Cd4SnSe4Te in R3m by HSE -> calculated electronic band gap 0.00 eV